Simulation summary

## Heusler MnRu2Si (Fm-3m)
PBE results
E_form: -0.45 eV per atom

## FeHO2 (C2/c)
r2SCAN results
remark: doubtful: it includes the strain energy of another functional's geometry
E_form: -1.40 eV per atom
experimental value: FeHO2 (goethite, Pnma): formation enthalpy -558.98 kJ/mol (298 K)

## O8Se2VY (Aem2)
PBE+U results
E_form: -2.17 eV per atom

## zinc blende MgO
WC results
E_form: -2.67 eV per atom
experimental value: MgO (periclase, Fm-3m): formation enthalpy -601.24 kJ/mol (298.15 K)